First-principles data

N_O near the a-Al2O3/a-InGaZnO4 interface, layer: amorphous InGaZnO4, distance from interface 2: 2.7 Å, bonded atoms: 1 Ga + 2 In + 1 Zn by HISS (remark: one site in one model; a metastable level in HSE06; the glass itself may hold the carrier; the defect moves or rebonds away from this site; a nearby site is lower; a lower state of another sort isn't counted; includes a wider rearrangement of the stack; not converged with the cell's size; an unsure charge correction; the same calculation in HSE06 missed its lab check) => Fermi level above the amorphous InGaZnO4 VBM at which charge states +4 and +3 have equal formation energy 3.50 eV
Ga_Hf near the a-HfO2/a-InGaZnO4 interface, z = 1.7 Å into a-HfO2 (z = 0 at interface 2), bonding neighbors: 6 O by HSE06 (remark: one site in one model; a metastable level; involves a charge at which the stack's own anions bond to each other; this method missed its lab check) => Fermi level above the amorphous InGaZnO4 VBM at which charge states +1 and 0 have equal formation energy 2.17 eV, trap level (+1/0) below EC of a-InGaZnO4 0.45 eV, Fermi level above the amorphous HfO2 VBM at which charge states +1 and 0 have equal formation energy 1.69 eV, trap level (+1/0) below EC of a-HfO2 3.87 eV